the (10-11) Bi2CaZn2 surface (space group #164) (film 3.5 angstroms in thickness) was studied in DFT-r2SCAN, where its surface energy equals 0.37 J/m2. the (11-20) BeNaSb surface (space group #194) (film 4.1 angstroms in thickness) was studied in DFT-r2SCAN, where its surface energy equals 0.67 J/m2. Ga3Ge2Sc3Zn (space group #189) was studied in PET-OMat-S (machine-learned potential) (remark: without LO-TO splitting), where its highest zone-center phonon frequency equals 230 cm-1. MoReSe8TaW (space group #25) was studied in r²SCAN+D3(BJ), where its volume equals 20.5 Å³/atom. Within MACE-MPA-0 (machine-learned potential), ilmenite zinc metastannate is found to have a volume of 11.9 Å³/atom. Within DFT-PBEsol, neutral antisite cobalt on the tungsten sublattice in Co2NiW (space group #119) (relative to the pure elements, supercell of 36 atoms) is found to have a formation energy of 0.80 eV. The neutral aluminum self-interstitial in AlLa2Pt4Si3 (space group #21) (supercell size: 30 atoms) was studied in HISS, where its density of states within about 0.4 eV of the Fermi level equals 0.323 states/eV per atom. Y substituting for Ba in BaSr3O4 (space group Cmmm) (1 in 4) was studied in MACE-MPA-0 (machine-learned potential), where its substitution energy equals -2.13 eV.